Calculated properties

When monoclinic NbHfSi2O8 [P2] is calculated with DFT (PBE), the shortest Hf–X distance (X in the first shell) is 2.059 Å and the longest Hf bond length in the first coordination shell is 2.095 Å. When monoclinic TiZrHf2N4 [Cm] is calculated with DFT (PBEsol), the shortest Hf–X distance (X in the first shell) is 2.194 Å and the longest Hf bond length in the first coordination shell is 2.268 Å. When Hf3ZrO8 [P-42m] is calculated with DFT (PBEsol) (remark: doubtful), the shortest Hf–X distance (X in the first shell) is 2.048 Å. We ran PBE+D3(BJ) on Hf5S6Se2Te2 [Cm] and found that its shortest Hf–X distance (X in the first shell) is 2.507 Å and its longest Hf bond length in the first coordination shell is 2.895 Å. We ran DFT (r2SCAN) on monoclinic Zr3Hf3N4O6 [Cm] and found that its shortest Hf–X distance (X in the first shell) is 1.982 Å and its longest Hf bond length in the first coordination shell is 2.299 Å. We ran PBE+D3(BJ) on Hf3Ta2S2Se8 [Cm] and found that its shortest Hf–X distance (X in the first shell) is 2.501 Å and its longest Hf bond length in the first coordination shell is 2.715 Å. We ran DFT (PBEsol) on monoclinic HfGeSi4N8 [Pm] and found that its shortest Hf–X distance (X in the first shell) is 1.946 Å and its longest Hf bond length in the first coordination shell is 2.020 Å. When HfTi7Si7Ge [Pm] is calculated with DFT (r2SCAN), the shortest Hf–X distance (X in the first shell) is 2.637 Å and the longest Hf bond length in the first coordination shell is 2.840 Å. When monoclinic Ti3HfO8 [Cm] is calculated with DFT (PBE), the shortest Hf–X distance (X in the first shell) is 1.964 Å and the longest Hf bond length in the first coordination shell is 2.276 Å. When HfZrO4 [P21] is calculated with DFT (PBE), the shortest Hf–X distance (X in the first shell) is 2.045 Å and the longest Hf bond length in the first coordination shell is 2.264 Å. When Hf2TiSiO8 [I-4m2] (-2.4% uniaxial strain along [110]) is calculated with DFT (PBEsol) (remark: doubtful), the shortest Hf–X distance (X in the first shell) is 2.054 Å. When HfSnO4 [P21/m] is calculated with DFT (PBEsol), the shortest Hf–X distance (X in the first shell) is 2.015 Å and the longest Hf bond length in the first coordination shell is 2.348 Å.